First-principles data

[PBEsol+DMFT] MnP-type PdSi (Pnma), +0.75% uniaxial strain along [010]: largest lasting moment of a d shell in the paramagnet = 0.000 μB, largest instantaneous moment of a d shell = 0.780 μB, mass enhancement of the quasiparticles = 1.014
[PBEsol+DMFT] Ti4SnSb (P-6m2): largest lasting moment of a d shell in the paramagnet = 0.310 μB, largest instantaneous moment of a d shell = 1.704 μB, mass enhancement of the quasiparticles = 1.323
[PBEsol+DMFT] Mn4Al (I4/m): largest lasting moment of a d shell in the paramagnet = 0.675 μB, largest instantaneous moment of a d shell = 2.096 μB, mass enhancement of the quasiparticles = 1.790
[PBEsol+DMFT] Y5Ti3Sb8 (R-3m): largest lasting moment of a d shell in the paramagnet = 0.441 μB, largest instantaneous moment of a d shell = 1.645 μB, mass enhancement of the quasiparticles = 1.323
[PBEsol+DMFT] Ti3VAl2N2 (P-3m1), P-3m1 order with 17% unlike pairs: largest lasting moment of a d shell in the paramagnet = 0.326 μB, largest instantaneous moment of a d shell = 1.868 μB, mass enhancement of the quasiparticles = 1.253
[PBEsol+DMFT] V4WC4P (R-3m): largest lasting moment of a d shell in the paramagnet = 0.258 μB, largest instantaneous moment of a d shell = 1.799 μB, mass enhancement of the quasiparticles = 1.219
[PBEsol+DMFT] NiAs-type VS (P63/mmc), at 7.5 GPa: largest lasting moment of a d shell in the paramagnet = 0.347 μB, largest instantaneous moment of a d shell = 1.915 μB, mass enhancement of the quasiparticles = 1.415
[PBEsol+DMFT] MnFeCoNi5 (P4/mmm): largest lasting moment of a d shell in the paramagnet = 3.378 μB, largest instantaneous moment of a d shell = 3.571 μB
[PBEsol+DMFT] CaCo2Sn7 (I4/mmm): largest lasting moment of a d shell in the paramagnet = 0.126 μB, largest instantaneous moment of a d shell = 1.363 μB, mass enhancement of the quasiparticles = 1.167
[PBEsol+DMFT] Mo3Co3Ni2 (Pmm2): largest lasting moment of a d shell in the paramagnet = 0.767 μB, largest instantaneous moment of a d shell = 1.784 μB, mass enhancement of the quasiparticles = 1.974
[PBEsol+DMFT] PdNi3Ge2 (P4mm): largest lasting moment of a d shell in the paramagnet = 0.016 μB, largest instantaneous moment of a d shell = 0.987 μB, mass enhancement of the quasiparticles = 1.194
[PBEsol+DMFT] Ni2SSe2 (R-3m), at 1.5 GPa: largest lasting moment of a d shell in the paramagnet = 0.146 μB, largest instantaneous moment of a d shell = 1.092 μB, mass enhancement of the quasiparticles = 1.296
[PBEsol+DMFT] V4FeO4 (I4/m): largest lasting moment of a d shell in the paramagnet = 2.015 μB, largest instantaneous moment of a d shell = 2.300 μB
[PBEsol+DMFT] ZnRhSi2 (P4/nmm): largest lasting moment of a d shell in the paramagnet = 0.042 μB, largest instantaneous moment of a d shell = 1.114 μB, mass enhancement of the quasiparticles = 1.024
[PBEsol+DMFT] HfCoPdIn (F-43m): largest lasting moment of a d shell in the paramagnet = 0.742 μB, largest instantaneous moment of a d shell = 1.530 μB, mass enhancement of the quasiparticles = 2.083
[PBEsol+DMFT] BaVNiP2 (I-4m2), +2% biaxial strain in the (001) plane, other dimensions held: largest lasting moment of a d shell in the paramagnet = 0.814 μB, largest instantaneous moment of a d shell = 2.020 μB, mass enhancement of the quasiparticles = 1.766